dried amorphous SiO2, with strained, exposed Si and 1.4 free OH per nm², C atom (in C4H12NSi; bonded to 3 H and C; one of 2 alike) of reacted SiH2(NEt2)2 (split into C4H12NSi (on O) and C4H10N (on Si)), coverage 0.69 per nm²
functional: HSE06 ΔSCF on r2SCAN+rVV10 geometries
remark: its lab check passed, but had no case like this; one small patch, and a learned potential made the glass; the surface is metastable, as it has a lower form; other products may be lower
C 1s XPS binding energy referred to the vacuum level of the surface before adsorption and calibrated to a single measured peak: 290.50 eV